Calculated properties

Task: estimate the harmonic transition-state theory on rev-vdW-DF2 result for MoOF₄* + B* → MoOF₃* + BF* on Mo(110) (remark: this method missed its lab check on barriers).
Answer: log10 of the forward rate constant in s⁻¹ (200 °C, per site at unit coverages) 6.1, log10 of the forward rate constant in s⁻¹ (300 °C, per site at unit coverages) 7.3, log10 of the forward rate constant in s⁻¹ (400 °C, per site at unit coverages) 8.1 and log10 of the backward rate constant in s⁻¹ (300 °C, per site at unit coverages) -2.1

Task: estimate the harmonic transition-state theory on r2SCAN+rVV10//rev-vdW-DF2 result for the reaction cyclo[CH(CH3)CH2CH2CH2CH2]* → cyclo[C(CH3)CH2CH2CH2CH2]* + H* on Ru(0001) (remark: the same calculation in rev-vdW-DF2 missed its lab check on barriers).
Answer: log10 of the forward rate constant in s⁻¹ (200 °C) 5.9, log10 of the forward rate constant in s⁻¹ (300 °C) 7.0, log10 of the forward rate constant in s⁻¹ (400 °C) 7.8, log10 of the backward rate constant in s⁻¹ (300 °C, per site at unit coverages) 5.6 and log10 of the reaction probability per collision from the gas (300 °C) -1.3